Formula & Symmetry & Theory & Remark & Result \\
\hline
orthorhombic LaCuZn$_{2}$Ga & Imm2 & r2SCAN & - & second-order elastic constant C$_{11}$ 141 GPa; second-order elastic constant C$_{12}$ 30.5 GPa; second-order elastic constant C$_{13}$ 72.7 GPa; second-order elastic constant C$_{22}$ 143 GPa; second-order elastic constant C$_{23}$ 74.1 GPa; second-order elastic constant C$_{33}$ 105 GPa \\
monoclinic CrPS$_{4}$ & C2/m & r2SCAN+rVV10 & - & second-order elastic constant C$_{46}$ 0.0 GPa \\
CaPd3Bi2 & C2/m & r2SCAN & - & second-order elastic constant C$_{46}$ -11.0 GPa \\
orthorhombic PtCu$_{3}$Au$_{2}$ & Cmmm & r2SCAN & - & second-order elastic constant C$_{44}$ 78.5 GPa; second-order elastic constant C$_{55}$ 78.2 GPa; second-order elastic constant C$_{66}$ 61.3 GPa \\
monoclinic CrGe$_{2}$F$_{6}$ & C2/c & r2SCAN+U+rVV10 & elastically unstable & second-order elastic constant C$_{44}$ -6.3 GPa; second-order elastic constant C$_{55}$ 6.1 GPa; second-order elastic constant C$_{66}$ 4.1 GPa; second-order elastic constant C$_{15}$ -0.4 GPa; second-order elastic constant C$_{25}$ 1.4 GPa; second-order elastic constant C$_{35}$ 3.5 GPa \\
rhombohedral Hf$_{3}$Ti$_{4}$TaN$_{8}$ & R-3m & r2SCAN & - & second-order elastic constant C$_{11}$ 509 GPa; second-order elastic constant C$_{12}$ 150 GPa; second-order elastic constant C$_{13}$ 191 GPa; second-order elastic constant C$_{33}$ 484 GPa; second-order elastic constant C$_{44}$ 210 GPa; second-order elastic constant C$_{14}$ -39.9 GPa \\
tetragonal ScMgCu$_{4}$Ga$_{2}$ & P4/mmm & r2SCAN & - & second-order elastic constant C$_{11}$ 187 GPa; second-order elastic constant C$_{12}$ 46.6 GPa; second-order elastic constant C$_{13}$ 98.0 GPa; second-order elastic constant C$_{33}$ 137 GPa; second-order elastic constant C$_{44}$ 60.4 GPa; second-order elastic constant C$_{66}$ 18.0 GPa \\
tetragonal V$_{4}$Ga$_{3}$ & I4/mmm & r2SCAN & - & second-order elastic constant C$_{11}$ 160 GPa; second-order elastic constant C$_{12}$ 94.8 GPa; second-order elastic constant C$_{13}$ 66.0 GPa; second-order elastic constant C$_{33}$ 255 GPa; second-order elastic constant C$_{44}$ 84.4 GPa; second-order elastic constant C$_{66}$ 91.5 GPa \\
In2HfF6 & P-3m1 & r2SCAN & - & second-order elastic constant C$_{11}$ 28.5 GPa; second-order elastic constant C$_{12}$ 8.3 GPa; second-order elastic constant C$_{13}$ 7.2 GPa; second-order elastic constant C$_{33}$ 13.3 GPa; second-order elastic constant C$_{44}$ 10.8 GPa; second-order elastic constant C$_{14}$ 2.7 GPa \\
ScIrB4 & Pbam & r2SCAN & - & second-order elastic constant C$_{44}$ 94.0 GPa; second-order elastic constant C$_{55}$ 106 GPa; second-order elastic constant C$_{66}$ 204 GPa \\
monoclinic Sr$_{2}$Ca$_{3}$Sb$_{4}$ & P2$_{1}$/c & r2SCAN+rVV10 & - & second-order elastic constant C$_{11}$ 65.5 GPa; second-order elastic constant C$_{12}$ 20.8 GPa; second-order elastic constant C$_{13}$ 22.3 GPa; second-order elastic constant C$_{22}$ 74.4 GPa; second-order elastic constant C$_{23}$ 29.0 GPa; second-order elastic constant C$_{33}$ 81.8 GPa \\
Mn3FeAl4 & P4/mmm & r2SCAN & - & second-order elastic constant C$_{11}$ 234 GPa; second-order elastic constant C$_{12}$ 23.0 GPa; second-order elastic constant C$_{13}$ 85.9 GPa; second-order elastic constant C$_{33}$ 111 GPa; second-order elastic constant C$_{44}$ 112 GPa; second-order elastic constant C$_{66}$ 56.7 GPa \\